α-cristobalite SiO2(101) surface with 4.9 single silanol groups/nm², reaction O-W(NtBu)2(NMe2)* + H → O-W(NtBu)2* + HNMe2 (ligand's removal by a hydrogen atom; following O-H* + W(NtBu)2(NMe2)2 → O-W(NtBu)2(NMe2)* + HNMe2; the grafted W is bonded to one O of the surface), slab area 1.63 nm² per cell by transition-state theory on rev-vdW-DF2//r²SCAN+rVV10 (remark: not checked against measurements; the products lie above the transition state; the surface has already gained unpaired spins) → log10(kf/s⁻¹) at 100 °C starting from the adsorbed pre-reaction complex 7.3, log10(kf/s⁻¹) at 200 °C starting from the adsorbed pre-reaction complex 8.5, log10(kf/s⁻¹) at 300 °C starting from the adsorbed pre-reaction complex 9.3, log10(kf/s⁻¹) at 400 °C starting from the adsorbed pre-reaction complex 9.9